Calculated properties

WC gives Ni2CuSn (I4/mmm) (-2% biaxial strain in the (001) plane) a DOS within ~0.2 eV of EF of 0.501 states/eV per atom and an average band velocity magnitude at EF of 5.496 10⁵ m/s.
PBEsol gives ordered GaAs₀.₄Sb₀.₆ (Imm2, no. 44) (on the lattice of In5As2Sb3) a DOS within ~0.2 eV of EF of 0.053 states/eV per atom.
r2SCAN+SOC predicts that MoTi₂Si₂ (C2/m, no. 12) (on the lattice of Ti2MoAl2) has a DOS within ~0.2 eV of EF of 0.952 states/eV per atom.
MS-B86bl gives AuBa₂ (Amm2, no. 38) a DOS within ~0.2 eV of EF of 0.858 states/eV per atom and an average band velocity magnitude at EF of 3.427 10⁵ m/s.
revTPSS predicts that rutile WO2 (P42/mnm) (-0.5% biaxial strain in the (100) plane) has a DOS within ~0.2 eV of EF of 0.237 states/eV per atom.
vdW-DF3-opt2 predicts that CoIrSrB₂ (I-4m2, no. 119) has a DOS within ~0.2 eV of EF of 0.228 states/eV per atom.
HSE06 predicts that Ta2NbWCu2 (Cmmm) (on the lattice of Ta2NbWRu2) has a DOS within ~0.2 eV of EF of 0.451 states/eV per atom.
SCAN predicts that Ta3AuZn2 (P4/mmm) has a DOS within ~0.2 eV of EF of 0.455 states/eV per atom.